Simulation summary

formula, symmetry, case, functional, remark, result
Cr5NiTe8, "P2/m, No. 10", -, hybrid DFT (HSE06), doubtful, net magnetic moment 1.01 μB per atom
Cd2Gd, Fd-3m, -, SevenNet-0 (machine-learned potential), -, lowest optical phonon at the zone centre (negative if imaginary) 30.30 cm⁻¹
B2BaF10Sr, "Imm2, No. 44", -, hybrid DFT (HSE06), -, calculated band gap 9.13 eV
Ni7Ti2, "C2/m, No. 12", -, DFT-PBEsol, -, calculated band gap 0.00 eV
corundum-type Mg4O9Ta2, -, +0.75% equibiaxial strain in (0001), hybrid DFT (HSE06), -, calculated band gap 5.88 eV
Co2ErZr, "Fm-3m, No. 225", -, DFT (LDA), -, density of states within about 0.2 eV of the Fermi level 6.923 states/eV per atom; mean Fermi velocity 0.464 10⁵ m/s; largest spin moment on one atom 0.013 μB
CuSbSr, "P4/nmm, No. 129", -, DFT-PBEsol, -, volume 24.7 Å³ per atom
TeAsI, P21/m, -, MACE-MPA-0+D3(BJ) (machine-learned potential), -, volume 32.0 Å³ per atom
C5H4Br2OS2, "C2/c, No. 15", 1 GPa, GLLB-SC, -, calculated band gap 3.63 eV
AlCuMg3PtY3, "P-6, No. 174", -, hybrid DFT (HSE06), doubtful: it includes the strain energy of another functional's geometry, formation energy -0.57 eV per atom
GaS2Se4Y3, "P1, No. 1", +3.6% biaxial (001) strain at constant perpendicular cell length, DFT (r2SCAN), -, calculated band gap 2.00 eV
CaYCo2Ga, Imm2, -, r2SCAN-L, doubtful: it includes the strain energy of another functional's geometry, formation energy -0.20 eV per atom